Experiment gives InP (F-43m) a Knoop hardness of 535 kgf/mm², or 5.25 GPa (sphalerite, H15 load), a longitudinal speed of sound of 5.16 km/s, a transverse speed of sound of 3.1 km/s (zincblende, 300 K) and a Debye temperature of 321 K (zincblende, 300 K). zinc-blende InP (space group F-43m) was studied in MACE-MPA-0 (machine-learned potential), where its Vickers hardness (empirical estimate) equals 4.309 GPa, its longitudinal speed of sound in a polycrystal equals 4.856 km/s, its transverse speed of sound in a polycrystal equals 2.510 km/s and its elastic Debye temperature equals 279.8 K.

Experimentally, InN (wurtzite, P63mc) has a Knoop hardness of 1140 kgf/mm² and a Debye temperature of 660 K (calorimetric, calorimetry). InN (space group F-43m) was studied in r²SCAN, where its Vickers hardness (empirical estimate) equals 8.330 GPa, its longitudinal speed of sound in a polycrystal equals 5.578 km/s, its transverse speed of sound in a polycrystal equals 2.843 km/s and its elastic Debye temperature equals 379.0 K.

In the lab, GaSb (F-43m) shows a microindentation hardness of 469 kgf/mm², a longitudinal speed of sound of 4.26 km/s (298 K), a transverse speed of sound of 2.52 km/s and a Debye temperature of 266 K (referred to 0 K). zinc-blende gallium antimonide (space group No. 216) was studied in GGA-PBEsol, where its Vickers hardness (empirical estimate) equals 4.606 GPa, its longitudinal speed of sound in a polycrystal equals 4.052 km/s, its transverse speed of sound in a polycrystal equals 2.340 km/s and its elastic Debye temperature equals 253.1 K.

Within GGA-PBEsol, cubic In4Sb3P (space group No. 215) is found to have a Vickers hardness (empirical estimate) of 3.381 GPa, a longitudinal speed of sound in a polycrystal of 3.760 km/s, a transverse speed of sound in a polycrystal of 2.024 km/s and an elastic Debye temperature of 210.8 K.

In the lab, AlAs (F-43m) shows a longitudinal speed of sound of 5.7 km/s (approximate, derived from GaAs/AlAs superlattice line frequencies with elastic model, along growth axis, Raman folded acoustic phonons). In the lab, AlAs (sphalerite, F-43m) shows a Debye temperature of 400 K. In the lab, AlAs (zincblende, F-43m) shows a Vickers hardness of 5 GPa. SC16 aluminum arsenide was studied in MACE-MPA-0 (machine-learned potential), where its Vickers hardness (empirical estimate) equals 5.217 GPa, its longitudinal speed of sound in a polycrystal equals 5.289 km/s, its transverse speed of sound in a polycrystal equals 2.985 km/s and its elastic Debye temperature equals 353.7 K.

In experiments on InSb (F-43m), the microindentation hardness is 220 kgf/mm², or 2.16 GPa, the longitudinal speed of sound is 3.7 km/s, the transverse speed of sound is 1.91 km/s (293 K) and the Debye temperature is 200 K (zincblende, from elastic constants). zinc-blende indium antimonide was studied in GGA-PBE, where its Vickers hardness (empirical estimate) equals 2.925 GPa, its longitudinal speed of sound in a polycrystal equals 3.417 km/s, its transverse speed of sound in a polycrystal equals 1.895 km/s and its elastic Debye temperature equals 189.6 K.

Experimentally, AlP (F-43m) has a Knoop hardness of 500 kgf/mm² (zincblende, 300 K) and a Debye temperature of 687 K (300 K). B3 aluminum phosphide was studied in PET-OMat-S (machine-learned potential), where its Vickers hardness (empirical estimate) equals 7.207 GPa, its longitudinal speed of sound in a polycrystal equals 7.952 km/s, its transverse speed of sound in a polycrystal equals 4.552 km/s and its elastic Debye temperature equals 546.7 K.

Experimentally, Ge (Fd-3m) has a Knoop hardness of 800 kgf/mm² (diamond, 298 K), a longitudinal speed of sound of 5400 m/s, a transverse speed of sound of 3.2 km/s (cubic) and a Debye temperature of 378 K (diamond cubic, calorimetric, from low-temperature heat capacity). Within GGA-PBE, α-germanium is found to have a Vickers hardness (empirical estimate) of 6.549 GPa, a longitudinal speed of sound in a polycrystal of 4.801 km/s, a transverse speed of sound in a polycrystal of 2.949 km/s and an elastic Debye temperature of 335.1 K.

Within PET-OMat-S (machine-learned potential), cubic GaB3P4 (space group No. 215) is found to have a Vickers hardness (empirical estimate) of 14.71 GPa, a longitudinal speed of sound in a polycrystal of 8.724 km/s, a transverse speed of sound in a polycrystal of 5.362 km/s and an elastic Debye temperature of 733.6 K.

Within GFN1-xTB (tight binding), cubic B4PN3 (space group No. 215) is found to have a Vickers hardness (empirical estimate) of 36.34 GPa, a longitudinal speed of sound in a polycrystal of 13.70 km/s, a transverse speed of sound in a polycrystal of 8.582 km/s and an elastic Debye temperature of 1445 K.

In3GaSb4 (space group P-43m) was studied in GGA-PBE (remark: doubtful), where its Vickers hardness (empirical estimate) equals 2.244 GPa, its longitudinal speed of sound in a polycrystal equals 3.294 km/s, its transverse speed of sound in a polycrystal equals 1.664 km/s and its elastic Debye temperature equals 170.0 K.

Within PET-OMAD-S (machine-learned potential), cubic Ga4PN3 (space group No. 215) is found to have a Vickers hardness (empirical estimate) of 11.82 GPa, a longitudinal speed of sound in a polycrystal of 6.698 km/s, a transverse speed of sound in a polycrystal of 3.782 km/s and an elastic Debye temperature of 528.0 K.